Computed values

## MgZrAs2 (P63mc), compare: mixture
DFT-PBEsol results
band gap in PBEsol: 0.00 eV

## PaPdGa4Sn (P4/mmm)
DFT-r2SCAN results
formation energy: -0.43 eV per atom

## AlNbReO6 (Cmmm)
DFT-r2SCAN results
shear modulus: 117 GPa
Young's modulus: 304 GPa

## Sc2Sn3Br12 (P21/m)
DFT-HSE06 results
calculated least direct gap: 3.40 eV
calculated band gap with spin-orbit coupling: 3.32 eV

## NiRh3O8 (Fmmm)
r²SCAN+U results
formation energy: -0.96 eV per atom

## MgHfNb7C6As4 (Pm)
DFT-r2SCAN results
bulk modulus: 142 GPa

## K2Zn13Te14 (P-4m2)
r²SCAN+rVV10 results
volume: 28.8 Å³ per atom

## B2 RhAl (Pm-3m)
DFT-r2SCAN results
volume: 13.2 Å³ per atom

## Zr2Sn (P63/mmc), interstitial O
DFT-r2SCAN results
remark: in a cell of 18 atoms
binding energy of one added O atom: 3.98 eV
volume that one added O atom takes up: 23.6 Å³

## barium indium tantalate (Ba2InTaO6) (Fm-3m), substitutional K impurity at the Ba site
the study of a defect (r²SCAN, against HSE06's band edges, with one trapped carrier's self-interaction removed) results
defect's formation energy in mid-gap, under the growth that favours it: -0.88 eV

## La8Ti7WMoSb7O48 (P312)
DFT-r2SCAN results
remark: the magnetic order is undecided
magnetic moment: 0.04 μB per atom

## CsCa3SiAs (P-421m)
DFT-r2SCAN results
formation energy: -0.75 eV per atom

## ordered Sn0.5Ge0.5S2 (Pban)
r²SCAN+rVV10 results
formation energy: -0.40 eV per atom

## zirconium nitride (ZrN) (P63/mmc)
r²SCAN+rVV10 results
magnetic moment: 0.00 μB per atom

## TaIrSi (F-43m)
DFT-HSE06 results
calculated band gap: 1.46 eV

## Sc2GeO5 (C2/c)
DFT-HSE06 results
magnetic moment: 0.00 μB per atom